Computed values

| Compound | System | Functional | C Bader charge (ground state) [e] | Final-state partial charge on C from Bader analysis, including the charge of the core hole [e] | Bader electron gain ΔN of the adsorbate in response to core ionization (overestimates the transferred charge) |
|---|---|---|---|---|---|
| silanol-terminated SiO$_2$ (α-cristobalite, (101) face) with 4.9 single ≡Si–OH sites per nm² | C atom (in a molecule with no bond to the surface; bonded to H, O and 2 C) of intact adsorbed iPrOH, adsorbate coverage of 0.61 per nm² | r²SCAN on r²SCAN+rVV10 geometries | 0.47 | -0.58 | 0.07 |